Simulation summary

With revTPSS, we obtain for WMoS₂O₂ in Cmmm (remark: doubtful: it includes the strain energy of another functional's geometry) an energy of mixing from WMoO4 and WMoS4 in the Cmmm structure of 124.7 meV/atom.